zincblende MgTe, (110) surface, film thickness 16.1 Å; DFT-LDA; conduction band minimum below the vacuum level 3.72 eV